First-principles data

CeIrSb (Pnma), (010) surface, 9.1 Å film by r2SCAN -> electron affinity χ 3.70 eV